We ran CCSD(T)//ωB97X-D3(BJ) on gaseous GaMe3(NCMe) (name: (acetonitrile)trimethylgallium) (remark: not checked against measurements) and found that its vertical ionization energy is 8.69 eV, its adiabatic ionization energy is 7.63 eV, its adiabatic electron affinity is 0.18 eV and its anion vertical detachment energy is 1.55 eV.
When gaseous TaF4(NiPr2) (name: (diisopropylamido)tetrafluorotantalum) is calculated with ωB97M-V//ωB97X-D3(BJ) (remark: not checked against measurements), the vertical ionization energy is 9.52 eV, the vertical electron affinity is 0.10 eV, the adiabatic electron affinity is 0.81 eV and the anion vertical detachment energy is 1.56 eV.
We ran CCSD(T)//ωB97X-D3(BJ) on gaseous SnH(NMe2)2 (name: bis(dimethylamido)hydridotin) (remark: not checked against measurements) and found that its vertical ionization energy is 6.86 eV, its adiabatic ionization energy is 6.25 eV, its vertical electron affinity is 1.37 eV, its adiabatic electron affinity is 2.09 eV and its anion vertical detachment energy is 2.45 eV.
When gaseous 4-MeOC6H4NH2 (name: 4-methoxyaniline) is calculated with CCSD(T)//ωB97X-D3(BJ), the vertical ionization energy is 7.50 eV and the adiabatic ionization energy is 7.11 eV.